Calculated properties

GGA-PBE gives the (100) surface of YSc2In3N6 (space group #12) (film thickness 7.0 Å) a theoretical electronic band gap of 1.19 eV.